Computed values

Task: estimate the LDA result for Al3Ni2 [Immm] (-1% biaxial strain in the (100) plane).
Answer: near-Fermi-level density of states (DOS, window half-width ≈ 0.2 eV) 0.418 states/eV per atom

Task: estimate the HSE06 result for Ru2Al3 [I4/mmm] (+2.25% shear strain between [100] and [001]).
Answer: near-Fermi-level density of states (DOS, window half-width ≈ 0.2 eV) 0.182 states/eV per atom, E(ε) − E(0) 2.407 meV per atom and shear component of the stress tensor 2.641 GPa

Task: estimate the rev-vdW-DF2+U result for tetragonal ErFe2Si2 [I4/mmm] (remark: doubtful).
Answer: near-Fermi-level density of states (DOS, window half-width ≈ 0.2 eV) 0.979 states/eV per atom

Task: estimate the HSE06 result for cubic ZrIrCuAl [F-43m].
Answer: near-Fermi-level density of states (DOS, window half-width ≈ 0.2 eV) 0.603 states/eV per atom, avg. Fermi velocity vF 4.169 10⁵ m/s, G_VRH 35.59 GPa, Young's modulus (Voigt–Reuss–Hill average) 100.1 GPa, C11 216.4 GPa and C12 157.2 GPa

Q: What does HSE06 give for tetragonal Pd2AuCu [P4/mmm]?
A: The near-Fermi-level density of states (DOS, window half-width ≈ 0.2 eV) is 0.375 states/eV per atom and the avg. Fermi velocity vF is 7.233 10⁵ m/s.

Task: estimate the optB88-vdW result for LaPdO4 [P-1].
Answer: near-Fermi-level density of states (DOS, window half-width ≈ 0.2 eV) 0.634 states/eV per atom

Task: estimate the GAM result for hexagonal Ag6InSn [P-6m2].
Answer: near-Fermi-level density of states (DOS, window half-width ≈ 0.2 eV) 0.324 states/eV per atom

Task: estimate the BEEF-vdW result for MoTiSiGe3 [C2] (-0.75% biaxial strain in the (010) plane).
Answer: near-Fermi-level density of states (DOS, window half-width ≈ 0.2 eV) 0.474 states/eV per atom, E(ε) − E(0) 1.827 meV per atom and mean in-plane stress (negative in compression) -2.504 GPa

Task: estimate the vdW-DF3-opt2 result for Zr3S3Se2Te [P3m1].
Answer: near-Fermi-level density of states (DOS, window half-width ≈ 0.2 eV) 0.209 states/eV per atom

Q: What does HSE06 give for MnCoNiZn [F-43m]?
A: The near-Fermi-level density of states (DOS, window half-width ≈ 0.2 eV) is 0.477 states/eV per atom, the spin polarisation near the Fermi level is -44.72 % and the maximum atom-resolved spin moment is 4.048 Bohr magnetons.

Task: estimate the LDA result for V3Mo [Fm-3m].
Answer: near-Fermi-level density of states (DOS, window half-width ≈ 0.2 eV) 1.341 states/eV per atom and avg. Fermi velocity vF 4.367 10⁵ m/s

Q: What does WC give for cubic RhGa [Pm-3m] (in the unit cell of CoGa)?
A: The near-Fermi-level density of states (DOS, window half-width ≈ 0.2 eV) is 0.326 states/eV per atom and the avg. Fermi velocity vF is 5.625 10⁵ m/s.

Q: What does r2SCAN-L give for cubic La6In2NO [Fm-3m] (remark: doubtful)?
A: The near-Fermi-level density of states (DOS, window half-width ≈ 0.2 eV) is 0.505 states/eV per atom.

Task: estimate the PBEsol result for rhombohedral Mn2Ge2STe3 [R3m] (remark: not the ground state; doubtful).
Answer: near-Fermi-level density of states (DOS, window half-width ≈ 0.2 eV) 0.349 states/eV per atom

Task: estimate the HSE06 result for tetragonal FeMn4Ge3 [P4/mmm].
Answer: near-Fermi-level density of states (DOS, window half-width ≈ 0.2 eV) 0.440 states/eV per atom, spin polarisation near the Fermi level -44.28 % and maximum atom-resolved spin moment 4.409 Bohr magnetons

Q: What does PBEsol give for orthorhombic Zr2Mo2CN3 [Cmmm]?
A: The near-Fermi-level density of states (DOS, window half-width ≈ 0.2 eV) is 0.497 states/eV per atom.

Task: estimate the r2SCAN result for hexagonal WAl [P-6m2] (in the unit cell of TiAl).
Answer: near-Fermi-level density of states (DOS, window half-width ≈ 0.2 eV) 0.566 states/eV per atom and avg. Fermi velocity vF 6.557 10⁵ m/s

Task: estimate the PBEsol result for Ti3TaAl2C2 [P3m1].
Answer: near-Fermi-level density of states (DOS, window half-width ≈ 0.2 eV) 0.368 states/eV per atom

Task: estimate the r2SCAN result for HfTi2Fe [Immm].
Answer: near-Fermi-level density of states (DOS, window half-width ≈ 0.2 eV) 0.891 states/eV per atom and avg. Fermi velocity vF 2.471 10⁵ m/s

Q: What does r2SCAN give for tetragonal TiNi (nitinol) [P4/nmm]?
A: The near-Fermi-level density of states (DOS, window half-width ≈ 0.2 eV) is 1.210 states/eV per atom and the avg. Fermi velocity vF is 1.996 10⁵ m/s.

Q: What does HSE06 give for Ti2Ru2NiCuAl2 [P-4m2]?
A: The near-Fermi-level density of states (DOS, window half-width ≈ 0.2 eV) is 0.485 states/eV per atom.

Task: estimate the HSEsol result for cubic ZrIr2In [Fm-3m].
Answer: near-Fermi-level density of states (DOS, window half-width ≈ 0.2 eV) 0.694 states/eV per atom

Q: What does LDA give for tetragonal YCo2BSi [I4mm]?
A: The near-Fermi-level density of states (DOS, window half-width ≈ 0.2 eV) is 0.421 states/eV per atom.

Task: estimate the TM result for tetragonal Nb5In [P4/mmm] ((001)-plane biaxial strain: +3.6%, cell clamped out of plane).
Answer: near-Fermi-level density of states (DOS, window half-width ≈ 0.2 eV) 0.824 states/eV per atom, E(ε) − E(0) 48.59 meV per atom and mean in-plane stress (negative in compression) 11.65 GPa